{"compound": "trigonal SrCaGe", "space_group": "P31m", "system": "tantalum-on-strontium substitution, 1 out of 9", "method": "optPBE-vdW", "remark": "doubtful: it includes the strain energy of another functional's geometry", "substitution energy [eV]": 3.5}
{"compound": "orthorhombic Ni3CuAl4", "space_group": "Pmmm", "system": "neutral nickel-on-copper antisite defect, 32-site supercell", "method": "r2SCAN+rVV10", "density of states within about 0.4 eV of the Fermi level [states/eV per atom]": 0.348}
{"compound": "ZrTiAs", "system": "(100) slab, thickness ~8 Å, Sc replacing the outermost Ti atoms", "method": "DFT-PBEsol", "density of states within about 0.2 eV of the Fermi level [states/eV per atom]": 1.006, "spin polarisation near the Fermi level [%]": 6.28, "largest spin moment on one atom [μB]": 0.171}
{"compound": "LaSeO3F", "space_group": "P-1", "method": "SevenNet-0 (machine-learned potential)", "remark": "without LO-TO splitting", "top optical phonon [cm⁻¹]": 791}
{"compound": "orthorhombic La2PdPtPAsO2", "space_group": "Pmm2", "method": "DFT-PBEsol", "density of states within about 0.4 eV of the Fermi level [states/eV per atom]": 0.414, "energy of mixing from La2Pd2PAsO2 and La2Pt2PAsO2 in the P4mm structure [meV/atom]": -9.329}
{"compound": "monoclinic ordered Hf0.5Zr2.5Fe4In", "space_group": "C2/m", "method": "PET-OMat-S (machine-learned potential)", "transverse speed of sound in a polycrystal [km/s]": 2.969, "elastic Debye temperature [K]": 394.8}
{"compound": "minium (lead(II,IV) oxide)", "system": "chromium-on-lead substitution (6-fold site), 1 out of 12", "method": "DFT-PBEsol", "substitution energy [eV]": -2.4}
{"compound": "cubic TiCu3S4", "space_group": "P-43m", "system": "neutral titanium vacancy, 32-site supercell", "method": "DFT-HSE06", "density of states within about 0.4 eV of the Fermi level [states/eV per atom]": 0.459}
{"compound": "Zr5NbCN5", "space_group": "P4/mmm", "method": "DFT-HSE06", "density of states within about 0.4 eV of the Fermi level [states/eV per atom]": 0.225}
{"compound": "CaScSb", "space_group": "P4/nmm", "system": "neutral Sc vacancy, 24-atom cell", "method": "DFT-r2SCAN", "density of states within about 0.4 eV of the Fermi level [states/eV per atom]": 0.817}
{"compound": "rhombohedral Ta2Mo3", "space_group": "R-3m", "system": "neutral tantalum-on-molybdenum antisite defect (next to 4 Mo and 4 Ta), 35-site supercell", "method": "DFT-PBEsol", "density of states within about 0.4 eV of the Fermi level [states/eV per atom]": 0.525}
{"compound": "tetragonal SrRuSb2", "space_group": "P4/nmm", "method": "r2SCAN+D3(BJ)-ATM", "volume [Å³ per atom]": 26}
{"compound": "cubic Rb2LiAlH6(110) surface", "space_group": "Fm-3m", "system": "film thickness 11.3 Å", "method": "DFT-HSE06", "distance between the film's outermost nuclei [Å]": 10.83, "shortest distance between two atoms [Å]": 1.669}
{"compound": "MgB2F8", "space_group": "C2/m", "method": "rVV10", "mean electron mass [electron masses]": 0.63}
{"compound": "TaRh3", "system": "(0001) slab, film thickness ~11 Å", "method": "HSE12s", "calculated band gap [eV]": 0.0}
{"compound": "monoclinic ordered Hf0.5Zr0.5TaSe4", "space_group": "Cm", "system": "iodine-on-selenium substitution (site 6 of 8), 1 out of 16", "method": "DFT-HSE06", "density of states within about 0.4 eV of the Fermi level [states/eV per atom]": 0.280}